At the DFT (r2SCAN) level, an O atom (bonded to 2 Ga and 2 Zn; 2.70 Å from the defect) at an O vacancy (charge 0; the missing O was bonded to 1 In and 3 Zn; nearest metals In at 1.4 Å, Zn at 1.7 Å, Zn at 2.1 Å, Zn at 2.4 Å and Ga at 3.7 Å) in melt-quenched amorphous InGaZnO₄ (quench rate 270 K/ps) (remark: such values missed their lab check; a learned potential made the glass) shows a ¹⁷O C_Q of -2.53 MHz and a quadrupole asymmetry parameter η of 0.77.